According to DD-PBE0 on HSE06 geometries, the aluminum-hydrogen pair (Al(Zr)–H(i)) in HZO (Pc) (polar orthorhombic phase, Hf and Zr in alternate (001) planes, charge +1, spin 1/2, about C1 symmetry, nucleus: Zr with 7 O at 2.04 to 2.25 Å, 2.04 Å from the atom with the most spin) (remark: a lower, rearranged state exists) has a quadrupole coupling eQVzz/h of ⁹¹Zr of 32.3 MHz and a net spin on the atom (in its Voronoi cell) of -0.018 electrons. At the HSE06 level, Tc on Zr's site in monoclinic ZrO2 (P21/c) (charge 0, spin 3/2, about C1 symmetry, nucleus: Zr with 7 O at 2.06 to 2.29 Å, 3.36 Å from the atom with the most spin) (remark: not checked against measurements) shows a quadrupole coupling eQVzz/h of ⁹¹Zr of -27.3 MHz and a field-gradient asymmetry η of 0.12. At the DD-PBE0 on HSE06 geometries level, La on Zr's site in ZrSiO4 (I41/amd) (charge 0, spin 1/2, about C1 symmetry, nucleus: Zr with 8 O at 2.05 to 2.31 Å, 2.11 Å from the atom with the most spin) (remark: the defect's images may have set the spin's place) shows a quadrupole coupling eQVzz/h of ⁹¹Zr of -25.5 MHz and a net spin on the atom (in its Voronoi cell) of -0.014 electrons.